Calculated properties

Na3AgLi2Sb2 (No. 156)
functional: hybrid DFT (HSE06)
remark: doubtful: the cell and its end members may not have kept one structure
energy of mixing from Na2LiSb and Ag2LiSb in the P63/mmc structure: 4.288 meV/atom